According to DFT-r2SCAN, PdNiSb in F-43m (same cell size and shape as AuNiSb) has a calculated band gap of 0.0 eV.

According to MACE-MPA-0 (machine-learned potential), Mg3PtPd2 in P4/mmm (remark: doubtful: it relaxed to a cell whose proportions differ from the given one's by over 8%) has a lowest optical phonon frequency at Γ (imaginary shown as negative) of 77.72 1/cm.

At the DFT-r2SCAN level, CuAgHgSnSe2Te2 in C2 shows a unit-cell edge length a of 8.745 Å, a unit-cell parameter b of 12.05 Å, a lattice constant c of 6.191 Å, a mass per unit volume of 6.435 g/cm³, an average nearest-neighbor distance of 2.551 Å and a cell angle beta (conventional cell) of 134.4 °.

According to DFT-PBEsol, Mo2Si3C5 in R3m (remark: without LO-TO splitting) has a highest-frequency Γ mode without LO–TO splitting of 828 1/cm.